First-principles data

[HSE06] KInSTe (space group Cc): K-site bond length averaged over the 4 nearest neighbours = 3.361 Å